{"compound": "Ti2Ni", "space_group": "I4/mmm", "system": "(105) surface, no spin", "method": "r²SCAN", "E_surf [J m-2]": 2.24}
{"compound": "Zr5BN4 (001)", "space_group": "I4/m", "method": "r²SCAN", "E_surf [J m-2]": 1.61}
{"compound": "MgAs2O6 (11-22)", "space_group": "P-31m", "method": "r²SCAN", "E_surf [J m-2]": 1.14}
{"compound": "Cu2Ga2Se3S", "space_group": "C2", "method": "r²SCAN", "incompressibility [GPa]": 73}